Calculated properties

[r2SCAN meta-GGA] Y12Ni6Bi in Im-3, cubic: magnetic moment at the Ni site = 0.06 μB
[HSE06 hybrid DFT] CsY(SO4)2 in P-3, trigonal: calculated minimum direct band gap = 7.64 eV, calculated energy gap including spin-orbit interaction = 7.60 eV
[r²SCAN+rVV10] Mg2Ga2Te5 in P-3m1: average atomic basin volume of magnesium from Bader analysis = 6.5 Å³, average atomic basin volume of gallium from Bader analysis = 18.5 Å³, average atomic basin volume of tellurium from Bader analysis = 43.4 Å³
[r2SCAN meta-GGA] Ca2PdPt2 in Immm: colour parameter L* = 72, color coordinate a* = 5, color parameter b* = -1, chroma C* = 5
[r2SCAN meta-GGA] CsCl-type HfPd: average atomic basin volume of hafnium from Bader analysis = 14.2 Å³, average atomic basin volume of palladium from Bader analysis = 22.0 Å³
[r2SCAN meta-GGA] MnScCr2Se6 in R3, rhombohedral: d(log moment)/d(log volume) = 0.59, B = 73.4 GPa
[r²SCAN+rVV10] Ni2PdSe6 in C2/m: nickel electric field gradient (Vzz) = 0.70 ×10²¹ V/m², EFG asymmetry parameter η at the Ni site = 0.51, magnitude of the Ni quadrupole coupling constant = 2.76 MHz, max. NQR freq. (Ni) = 1.44 MHz
[r2SCAN meta-GGA] BaMgGa2Sn2 in P-3m1, trigonal: cell volume per atom = 26.8 Å3/atom
[r2SCAN meta-GGA] CaScO(BO3) in Pnma, orthorhombic: electron effective mass = 3.20 mₑ
[r²SCAN+U] BiZnCrO5 in P21/c, monoclinic: cell volume per atom = 13.8 Å3/atom
[r2SCAN meta-GGA] Sc4HfAg in P4/mmm, tetragonal: DOS at EF with SOC = 1.19 per eV per atom
[r2SCAN meta-GGA] La4PtSi3 in Pmm2, orthorhombic: single-crystal elastic constant C44 = 30.1 GPa, single-crystal elastic constant C55 = 18.2 GPa, single-crystal elastic constant C66 = 45.4 GPa